Simulation summary

r2SCAN+rVV10 run on Ca6AlSb2 in P-62m finished: D(E_F) with spin-orbit interaction = 0.34 per eV per atom
DFT-r2SCAN run on Tl₂HfTe₃O₁₂ in R3̄m finished: electron occupation of the 5s subshell per tellurium atom = 0.7, barycentre of the filled part of the Te 5s band referenced to the valence band edge E_v = -9.71 eV, electron occupation of the 5p subshell per tellurium atom = 1.2, barycentre of the filled part of the Te 5p band referenced to the valence band edge E_v = -5.61 eV, electron occupation of the 2p subshell per oxygen atom = 5.0, barycentre of the filled part of the O 2p band referenced to the valence band edge E_v = -2.24 eV
DFT-r2SCAN run on Co₂B in Fddd finished: enthalpy of formation = -0.18 eV atom⁻¹
DFT-r2SCAN run on Mg₆Ag₅Ga in Cmmm finished: imaginary part of the interband dielectric function at 3 eV = 4.1, imaginary part of the interband dielectric function at 5 eV = 2.2
DFT-r2SCAN run on CrMnRuSb in F4̄3m finished: imaginary part of the interband dielectric function at 0.5 eV = 23, imaginary part of the interband dielectric function at 0.75 eV = 18, imaginary part of the interband dielectric function at 1 eV = 15, imaginary part of the interband dielectric function at 1.25 eV = 15, imaginary part of the interband dielectric function at 1.5 eV = 17, imaginary part of the interband dielectric function at 2 eV = 18
DFT-r2SCAN run on CuFe₂Se₄ in Fd3̄m finished: enthalpy of formation = -0.29 eV atom⁻¹
DFT-r2SCAN run on ZrPt in Cmcm finished: ħω_p (intraband, unscreened) = 3.99 eV, lowest of the three principal unscreened plasma energies = 3.38 eV, lowest-energy plasmon = 13.75 eV, Q_LSP (−ε′/ε″) at 633 nm = 0.09, solar energy absorption of an opaque layer = 43 %, daylight transmission at 10 nm thickness = 28 %
DFT-r2SCAN run on Zr₄CS in C2/m finished: d_NN(Zr–C) = 2.33 Å, d_NN(Zr–S) = 2.53 Å